Calculated properties

When the reaction Hf(MeCp)2(NH2)* → Hf(MeCp)2(NH)* + H* on Hf/N-terminated HfN(100) is calculated with optB88-vdW//rev-vdW-DF2 (remark: the same calculation in rev-vdW-DF2 missed its lab check), the forward barrier E<sub>a</sub>,fwd, referenced to the adsorbed reactant is 1.35 eV.
When the reaction Al(hfac)(CH3)* → Al(hfac)* + CH3* on Al/Cu-terminated θ-CuAl2(101) (hfac: hexafluoroacetylacetonate) is calculated with optB88-vdW//rev-vdW-DF2 (remark: the same calculation in rev-vdW-DF2 missed its lab check), the forward barrier E<sub>a</sub>,fwd, referenced to the adsorbed reactant is 0.95 eV.
We ran optB88-vdW//rev-vdW-DF2 on the reaction Ir(acac)(CO)2* → Ir(CO)2* + acac* on Ir(211) precovered with 1.6 acac per nm² (1.82 nm² cell, acac: acetylacetonate) (remark: the same calculation in rev-vdW-DF2 missed its lab check on clean surfaces' barriers; the layer rearranges into a higher form than its reference, and a lower one may exist; the layer has a lower arrangement that the search missed; the barrier may be too high, as the path starts above the reactants' lowest state; the search may have missed a lower arrangement of the layer) and found that its forward barrier E<sub>a</sub>,fwd, referenced to the adsorbed reactant is 0.40 eV.
We ran optB88-vdW//rev-vdW-DF2 on TiF<sub>3</sub>* → TiF<sub>2</sub>* + F* on Si/Ti-terminated Ti<sub>5</sub>Si<sub>3</sub>(0001) (remark: the same calculation in rev-vdW-DF2 missed its lab check; the program warned about an electronic state) and found that its forward barrier E<sub>a</sub>,fwd, referenced to the adsorbed reactant is 0.59 eV.
We ran rev-vdW-DF2 on the reaction iPr-dad* → CH3CH(CH3)NCHCNCH(CH3)CH3* + H* on Co/Si-terminated CoSi2(110) (iPr-dad: 1,4-diisopropyl-1,4-diazabutadiene) (remark: this method missed its lab check) and found that its forward barrier E<sub>a</sub>,fwd, referenced to the adsorbed reactant is 0.48 eV and its E<sub>TS</sub> − E(gas-phase reactant) is -2.22 eV.
When CH<sub>3</sub>CH<sub>2</sub>CH<sub>2</sub>* → CH<sub>3</sub>CH<sub>2</sub>CH* + H* on D0₂₃-ZrAl<sub>3</sub>(110), Al-terminated is calculated with optB88-vdW//rev-vdW-DF2 (remark: the same calculation in rev-vdW-DF2 missed its lab check), the forward barrier E<sub>a</sub>,fwd, referenced to the adsorbed reactant is 1.35 eV.
When Si(CH3)2* → SiCH3* + CH3* on the Al/Cu-terminated η2-CuAl(001) surface, indexed with b < c < a is calculated with r²SCAN+rVV10//rev-vdW-DF2 (remark: the same calculation in rev-vdW-DF2 missed its lab check), the forward barrier E<sub>a</sub>,fwd, referenced to the adsorbed reactant is 0.68 eV.
We ran r²SCAN+rVV10//rev-vdW-DF2 on SiH<sub>3</sub>N(CH<sub>3</sub>)<sub>2</sub>(ads) → N(CH<sub>3</sub>)<sub>2</sub>(ads) + SiH<sub>3</sub>(ads) on Si-terminated MoSi<sub>2</sub>(112) (tetragonal phase) precovered with 8.1×10¹⁴ Cl atoms/cm² (1.24 nm² cell) (remark: the same calculation in rev-vdW-DF2 missed its lab check on clean surfaces' barriers; the surface itself rearranges; the layer has a lower arrangement that the search missed; the layer rearranges into a higher form than its reference, and a lower one may exist; may include a further rebuilding of the surface) and found that its forward barrier E<sub>a</sub>,fwd, referenced to the adsorbed reactant is 3.45 eV.
When HCHO* → CH<sub>2</sub>* + O* on Ru(0001) already carrying 5.9 × 10¹⁴ C<sub>2</sub>H<sub>5</sub>/cm² (1.02 nm² cell) is calculated with r²SCAN+rVV10//rev-vdW-DF2 (remark: the same calculation in rev-vdW-DF2 missed its lab check on clean surfaces' barriers), the forward barrier E<sub>a</sub>,fwd, referenced to the adsorbed reactant is 0.94 eV and the transition-state energy relative to that on the clean surface, both referenced to the gas phase is 0.73 eV.
We ran RPBE//rev-vdW-DF2 on bond scission in Mo(C<sub>6</sub>H<sub>6</sub>)<sub>2</sub>* to give Mo(C<sub>6</sub>H<sub>6</sub>)* and C<sub>6</sub>H<sub>6</sub>* on a β-Mo<sub>2</sub>N(001) slab terminated by Mo and N atoms (remark: an adsorbed state has a lower form, perhaps behind a barrier; the path may rise further; a lower path, on which other bonds change too, may exist; only an estimate, as no saddle converged; the reactant is unbound in this method, so this means little) and found that its forward barrier E<sub>a</sub>,fwd, referenced to the adsorbed reactant is 1.26 eV.
When the reaction TaBr* → Ta* + Br* on Al-terminated Al3Ta(110) precovered with 6.5 Al per nm² (1.4 nm² cell) is calculated with RPBE//rev-vdW-DF2 (remark: the barrier may be too high, as the path starts above the reactants' lowest state; the surface itself rearranges), the forward barrier E<sub>a</sub>,fwd, referenced to the adsorbed reactant is 1.07 eV and the transition-state energy relative to that on the clean surface, both referenced to the gas phase is -0.27 eV.
We ran optB88-vdW//rev-vdW-DF2 on decomposition of SiH<sub>3</sub>CH<sub>3</sub>* to CH<sub>3</sub>* + SiH<sub>3</sub>* on C54-structured TiSi<sub>2</sub>(111) with Si termination and a precoverage of 8.8 Si/nm² (1.36 nm² cell) (remark: the same calculation in rev-vdW-DF2 missed its lab check on clean surfaces' barriers) and found that its forward barrier E<sub>a</sub>,fwd, referenced to the adsorbed reactant is 1.71 eV, its reverse activation barrier from the separately adsorbed products is 2.22 eV and its E<sub>TS</sub> − E(gas-phase reactant) is 1.33 eV.
When the surface reaction MoOCl<sub>3</sub>_ads → MoOCl<sub>2</sub>_ads + Cl_ads on Mo(110) with 10.7 × 10¹⁴ cm⁻² of preadsorbed O (1.12 nm² cell) is calculated with RPBE//rev-vdW-DF2 (remark: the layer rearranges into a higher form than its reference, and a lower one may exist; an adsorbed state may be short-lived; it may split as it lands; a ligand has nearly left the adsorbed molecule; the layer has a lower arrangement that the search missed), the forward barrier E<sub>a</sub>,fwd, referenced to the adsorbed reactant is 0.19 eV.
We ran r²SCAN+rVV10//rev-vdW-DF2 on the reaction RuCl2(CO)3* → RuCl(CO)3* + Cl* on Al-terminated RuAl(100) precovered with 14.9 Al per nm² (1.07 nm² cell) (remark: the same calculation in rev-vdW-DF2 missed its lab check on clean surfaces' barriers; it may split as it lands; the layer is metastable; a lower path, on which other bonds change too, may exist) and found that its forward barrier E<sub>a</sub>,fwd, referenced to the adsorbed reactant is 1.02 eV.
We ran optB88-vdW//rev-vdW-DF2 on the reaction AlH3(N(CH3)3)* → AlH2(N(CH3)3)* + H* on Al/Ni-terminated NiAl(110) precovered with 1.2 iPr-amd per nm² (1.64 nm² cell, iPr-amd: N,N'-diisopropylacetamidinate) (remark: the same calculation in rev-vdW-DF2 missed its lab check on clean surfaces' barriers) and found that its forward barrier E<sub>a</sub>,fwd, referenced to the adsorbed reactant is 0.21 eV and its E<sub>TS</sub> − E(gas-phase reactant) is -1.47 eV.
We ran optB88-vdW//rev-vdW-DF2 on the reaction Rh(C2H4)2(acac)* → Rh(C2H4)2* + acac* on Rh(111) precovered with 6.4 CH3 per nm² (1.57 nm² cell, acac: acetylacetonate) (remark: the same calculation in rev-vdW-DF2 missed its lab check on clean surfaces' barriers; the barrier may be too high, as the path starts above the reactants' lowest state; the saddle is mainly another motion than the bond's breaking) and found that its forward barrier E<sub>a</sub>,fwd, referenced to the adsorbed reactant is 1.75 eV and its E<sub>TS</sub> − E(gas-phase reactant) is 0.45 eV.
When the reaction HCl* → Cl* + H* on Si-terminated Mo3Si(110) precovered with 8.9 C per nm² (1.35 nm² cell) is calculated with optB88-vdW//rev-vdW-DF2 (remark: the same calculation in rev-vdW-DF2 missed its lab check on clean surfaces' barriers; the surface itself rearranges; may include a further rebuilding of the surface), the forward barrier E<sub>a</sub>,fwd, referenced to the adsorbed reactant is 0.27 eV and the reverse activation barrier from the separately adsorbed products is 2.05 eV.
When the RuCl2(CO)3* → RuCl(CO)3* + Cl* reaction on CH3-precovered (6.2 CH3/nm²) RuSi(110) of CsCl type with Ru/Si termination (supercell area of 0.97 nm²) is calculated with optB88-vdW//rev-vdW-DF2 (remark: the same calculation in rev-vdW-DF2 missed its lab check on clean surfaces' barriers; the surface itself rearranges; the layer rearranges into a higher form than its reference, and a lower one may exist; an adsorbed state may be short-lived; the barrier may be too high, as the path starts above the reactants' lowest state; the saddle has no imaginary mode on a rigid slab), the forward barrier E<sub>a</sub>,fwd, referenced to the adsorbed reactant is 1.00 eV.
We ran rev-vdW-DF2 on adsorbed Si<sub>2</sub>H<sub>6</sub> → adsorbed SiH<sub>3</sub>SiH<sub>2</sub> + adsorbed H on Ni/Si-terminated NiSi(111) bearing 0.6 iPr-dad ligands per nm² (1.54 nm² cell, iPr-dad: 1,4-diisopropyl-1,4-diazabutadiene) (remark: this method missed its lab check on clean surfaces' barriers; an adsorbed state may be short-lived) and found that its forward barrier E<sub>a</sub>,fwd, referenced to the adsorbed reactant is 0.05 eV.
We ran optB88-vdW//rev-vdW-DF2 on the decomposition of surface-bound SiH<sub>3</sub>Cl to surface-bound SiH<sub>2</sub>Cl and H on Si-terminated MnP-type RhSi(011) (b < a < c) bearing a Cl precoverage of 8.8 per nm² (1.58 nm² cell) (remark: the same calculation in rev-vdW-DF2 missed its lab check on clean surfaces' barriers) and found that its forward barrier E<sub>a</sub>,fwd, referenced to the adsorbed reactant is 0.69 eV and its E<sub>TS</sub> − E(gas-phase reactant) is 0.32 eV.
When the reaction SiCl4* → SiCl3* + Cl* on Si-terminated tetragonal WSi2(112) precovered with 6.4 Br per nm² (1.24 nm² cell) is calculated with RPBE//rev-vdW-DF2 (remark: the surface itself rearranges; the layer rearranges into a lower form than its reference; the layer has a lower arrangement that the search missed; counts from the reactant's rearranged layer; the top may be too high, as its layer is in a higher form than the reactant's; the reactant is unbound in this method, so this means little), the forward barrier E<sub>a</sub>,fwd, referenced to the adsorbed reactant is 3.42 eV.
When the elementary step NH<sub>3</sub>* + * → NH<sub>2</sub>* + H* on Mo<sub>5</sub>Si<sub>3</sub>(110) with Si termination is calculated with RPBE//rev-vdW-DF2, the forward barrier E<sub>a</sub>,fwd, referenced to the adsorbed reactant is 0.99 eV and the E<sub>TS</sub> − E(gas-phase reactant) is 0.55 eV.
We ran optB88-vdW//rev-vdW-DF2 on the surface reaction Al(CH<sub>3</sub>)<sub>2</sub>Cl* → Al(CH<sub>3</sub>)<sub>2</sub>* + Cl* on Al<sub>3</sub>Sc (111), Al/Sc-terminated, carrying 3.0 Cp per nm² beforehand (2.03 nm² cell) (remark: the same calculation in rev-vdW-DF2 missed its lab check on clean surfaces' barriers; the surface itself rearranges; the saddle has no imaginary mode on a rigid slab; may include a further rebuilding of the surface) and found that its forward barrier E<sub>a</sub>,fwd, referenced to the adsorbed reactant is 0.37 eV.
When AlH(CH<sub>3</sub>)<sub>2</sub>* dissociation into Al(CH<sub>3</sub>)<sub>2</sub>* and H* on Al-terminated Al<sub>3</sub>Ti(110) with 15.0 preadsorbed F atoms per nm² (1.4 nm² cell) is calculated with r²SCAN+rVV10//rev-vdW-DF2 (remark: the same calculation in rev-vdW-DF2 missed its lab check on clean surfaces' barriers; the surface itself rearranges; an adsorbed state may be short-lived; the layer has a lower arrangement that the search missed; the saddle has no imaginary mode on a rigid slab; may include a further rebuilding of the surface), the forward barrier E<sub>a</sub>,fwd, referenced to the adsorbed reactant is 0.32 eV.
When the reaction SiClN(C(CH3)(NCH3))(CH3)* → Me-amd* + SiCl* on Sc/Si-terminated ScSi(010) (axes c < a < b) (Me-amd: N,N'-dimethylacetamidinate) is calculated with r²SCAN+rVV10//rev-vdW-DF2 (remark: the same calculation in rev-vdW-DF2 missed its lab check; the barrier may be far too high, as the path may not begin at the reactant's lowest pose), the forward barrier E<sub>a</sub>,fwd, referenced to the adsorbed reactant is 0.59 eV.
When the reaction SiH2Cl2* → SiH2Cl* + Cl* on Ni-terminated δ-Ni2Si(100) (axes b < a < c) precovered with 22.9 Ni per nm² (1.05 nm² cell) is calculated with optB88-vdW//rev-vdW-DF2 (remark: the same calculation in rev-vdW-DF2 missed its lab check on clean surfaces' barriers; an adsorbed state may be short-lived; it may split as it lands; the path may rise further; only an estimate, as no saddle converged; further bonds break past the saddle), the forward barrier E<sub>a</sub>,fwd, referenced to the adsorbed reactant is 0.04 eV.